hexagonal perovskite Ba5Ta4O15, ruthenium substitutional on tantalum (3-fold site), 1-in-4 replacement
functional: r2SCAN+D3(BJ)-ATM
net spin moment of the cell: 3 μB
largest spin moment on one atom: 1.524 μB

Ga5AlP2Sb4 (space group P3m1), Cd substituting for Al, 1 in 4
functional: DFT-LDA
remark: doubtful
net spin moment of the cell: 0.000 μB
largest spin moment on one atom: 0.000 μB

ordered LiCl0.75Br0.25 (space group Pm-3m), lead substitutional on lithium (next to 6 Cl), 1-in-32 replacement
functional: DFT-LDA
net spin moment of the cell: 1 μB
largest spin moment on one atom: 0.197 μB

wurtzite indium(III) arsenide (space group P63mc), tantalum substitutional on indium, 12.5% Ta-doped
functional: AM05
remark: doubtful: the moment doesn't fit the electron count, so bands are partly filled on this k-mesh
net spin moment of the cell: 1.759 μB
largest spin moment on one atom: 1.139 μB

FeOBr (space group P2/c), neutral Fe vacancy, 24-atom cell
functional: rVV10
net spin moment of the cell: 1.996 μB
largest spin moment on one atom: 3.454 μB

andalusite (Al2SiO5), copper substitutional on silicon, 1-in-4 replacement
functional: r²SCAN
net spin moment of the cell: 3 μB
largest spin moment on one atom: 1.117 μB

Na2MnTeO6 (space group R3), nitrogen substitutional on oxygen (3-fold site), 1-in-24 replacement
functional: r2SCAN+rVV10
remark: doubtful
net spin moment of the cell: 11 μB
largest spin moment on one atom: 2.640 μB

InGa6P7 (space group R3m), Pb substituting for Ga (site 1 of 6), 1 in 18
functional: PBEsol+D3(BJ)
remark: doubtful
net spin moment of the cell: 0.185 μB
largest spin moment on one atom: 0.020 μB

double perovskite strontium aluminum tantalate (space group Fm-3m), chromium substitutional on aluminum, 1-in-4 replacement
functional: PBEsol+SOC
net spin moment of the cell: 2.999 μB
largest spin moment on one atom: 2.603 μB
largest orbital moment on one atom, in size: 0.045 μB

Ta2RuFe3 (space group P63/mmc), neutral tantalum-on-ruthenium antisite defect, 36-site supercell
functional: r²SCAN
remark: doubtful
net spin moment of the cell: 41.29 μB

silicon dioxide (space group P1), carbon substitutional on oxygen (site 3 of 8), 1-in-32 replacement
functional: PBEsol+SOC
net spin moment of the cell: 2.002 μB
largest spin moment on one atom: 0.834 μB
largest orbital moment on one atom, in size: 0.000 μB

ordered NbWS2.5Te1.5 (space group P3m1), vanadium substitutional on niobium (site 2 of 2), 1-in-6 replacement
functional: HISS
remark: doubtful
net spin moment of the cell: 0.107 μB

In3P2As (space group Pmm2), neutral phosphorus vacancy defect (site 1 of 3), 24-site supercell
functional: LAK
remark: doubtful: the moment doesn't fit the electron count, so bands are partly filled on this k-mesh
net spin moment of the cell: 0.889 μB
largest spin moment on one atom: 0.123 μB

InGa3Al2As6 (space group P1), neutral arsenic vacancy defect (site 6 of 6), 24-site supercell
functional: GGA-PBEsol
remark: doubtful
net spin moment of the cell: 0.332 μB
largest spin moment on one atom: 0.040 μB

CsMgTlCl6 (space group P312), selenium substitutional on chlorine, 1-in-18 replacement
functional: N12
net spin moment of the cell: 1 μB
largest spin moment on one atom: 0.547 μB

VPt2Se4Te2 (space group C2/m), neutral Cu interstitial, 27-atom cell
functional: HSE12
net spin moment of the cell: 5.945 μB
largest spin moment on one atom: 1.941 μB